Compound  Symmetry  Theory  Result  experimental value
Heusler Ni2MnIn  -  r²SCAN  density 8.71 g/cm³; energy above competing phases 49 meV/atom; cohesive energy 3.94 eV/atom; states at Fermi level 0.83 per eV per atom  -
CdP2  I4122  r²SCAN+rVV10  density 4.38 g/cm³; energy above competing phases 10 meV/atom; cohesive energy 2.97 eV/atom  CdP2 (tetragonal): density = 4.19 g/cm³
AgCrP2S6  P2/c  r²SCAN+rVV10  density 3.39 g/cm³; energy above competing phases -30 meV/atom; cohesive energy 3.75 eV/atom  -
Mg3N2  R-3c  GGA-PBE  density 2.73 g/cm³; cohesive energy 3.70 eV/atom  Mg3N2 (Ia-3): density = 2.71 g/cm³ (specific gravity), cohesive energy = 442.96 kcal/mol (enthalpy of atomisation at 298.15 K)